DFT results

r²SCAN-D4//ωB97X-D3(BJ) run on the gas-phase reaction HfI4 + Si(OH)(OSiH3)3 → Hf(OH)I3 + SiI(OSiH3)3, second reactant: a molecular model of a lone silanol; surface modeled: silica (remark: not checked against measurements; another of the model's groups binds in the highest saddle, which may lie too low) finished: Δ‡H at 298 K (singlet PES, referenced to separated reactants) = 35.2 kJ/mol
PBE0-D3(BJ) run on gas-phase reaction MoO2Br2 + H2 → MoO2HBr + HBr (remark: not checked against measurements) finished: enthalpy of activation, ΔH‡, at T = 298 K for a single step, with separated reactants as the zero of enthalpy = 139.3 kJ/mol, single-step activation entropy from isolated reactants at T = 298 K, p = 1 bar = -109 J/(mol K)
ωB97M(2)//PBE0-D3(BJ) run on gas-phase reaction Ge(NEt2)2 → GeH(NEt2) + EtN=CHMe (remark: not checked against measurements) finished: ΔH‡ (298 K), one step = 137.6 kJ/mol
CCSD(T)//PBE0-D3(BJ) run on gas-phase reaction MoEt4 → MoHEt3 + C2H4 (remark: not checked against measurements) finished: ΔH‡ (298 K), one step = 124.3 kJ/mol
RPBE//PBE0-D3(BJ) run on the gas-phase reaction Sc(N(CH3)2)3 → Sc(CH3NCH2)(N(CH3)2) + HN(CH3)2 (remark: the same calculation in ωB97M-V missed its lab check on main-group barriers; the saddle lies below the separated products) finished: enthalpy of activation at 298 K for a single step = 142.5 kJ/mol
PW6B95-D3(BJ)//ωB97X-D3(BJ) run on the gas-phase abstraction ZrF4 + SiH3 → ZrF3 + SiH3F (remark: the same calculation in ωB97M-V missed its lab check on activation energies) finished: ΔH‡ (298 K, doublet path, vs. separated reactants) = 27.6 kJ/mol
PBE0-D3(BJ) run on gas-phase reaction TeH(OMe) → Te + MeOH (remark: not checked against measurements; the products need a change of spin) finished: ΔH‡ (298 K), one step = 155.2 kJ/mol, molar entropy of activation for one step at 298 K and 1 bar = -7 J/(mol K)
CCSD(T)//PBE0-D3(BJ) run on gas-phase reaction Ga(NEtMe)3 + H2S → Ga(NEtMe)2(SH) + HNEtMe (remark: not checked against measurements; the reactants first form a complex; the barrier from the reactants' complex may be much higher) finished: enthalpy of activation, ΔH‡, at T = 298 K for a single step, with separated reactants as the zero of enthalpy = -4.7 kJ/mol
CCSD(T)//PBE0-D3(BJ) run on gas-phase reaction Te(OtBu)2 → Te(OH)(OtBu) + Me2C=CH2 (remark: not checked against measurements) finished: ΔH‡ (298 K), one step = 225.9 kJ/mol
ωB97M-V//ωB97X-D3(BJ) (ωB97X-V for some structures) run on gas-phase reaction Ru(cymene) + Si(OH)(NH2)3 → RuH(OSi(NH2)3)(cymene), second reactant: a molecular model of a silanol on nitride; surface modeled: silicon nitride; cymene: p-cymene (remark: not checked against measurements; another of the model's groups binds in the highest saddle, which may lie too low) finished: Δ‡H at 298 K (singlet PES, referenced to separated reactants) = -79.9 kJ/mol
ωB97M-V//PBE0-D3(BJ) run on gas-phase reaction Si(nPr)(NMe2)3 → SiH(NMe2)3 + propene (remark: not checked against measurements) finished: ΔH‡ (298 K), one step = 336.8 kJ/mol, ΔG^‡ for one step at 298 K, 1 bar = 343 kJ/mol, ΔG^‡ for one step at 500 K, 1 bar = 346 kJ/mol, ΔG^‡ for one step at 700 K, 1 bar = 348 kJ/mol
PBE0-D3(BJ) run on the gas-phase reaction Zn(C2H5)Cl → ZnHCl + C2H4 (remark: the same calculation in ωB97M-V missed its lab check on main-group barriers) finished: enthalpy of activation at 298 K for a single step = 214.8 kJ/mol, S(TS) − S(reactants) at 298 K and 1 bar, single step = -10 J/(mol K)